Task: estimate the r2SCAN molecular dynamics result for the recoil ejection of NH3 from the surface of GaN(0001):NH2(0.75 ML)+NH3(0.25 ML) on top Ga atoms (single trajectory, recoil energy 2.521 eV, whole NH3 group kicked along the outward surface normal, 1 N–Ga bond to the surface, group's N atom 0.55 Å below the topmost atom, 1.05 nm² cell, 0 K) (remark: may be off, as the trajectory didn't conserve energy well).
Answer: strongest force attracting the NH3 species back towards the surface 1.90 eV/Å, Δz of NH3 at F_max 0.45 angstrom, outgoing polar angle θ_out of NH3 at the point of escape 5 °, lateral KE of the ejected NH3 as it comes clear 0.00 eV, internal kinetic energy E_kin,int of NH3 on clearing the surface 0.03 eV and kinetic energy in the slab upon escape of the NH3 species 0.26 eV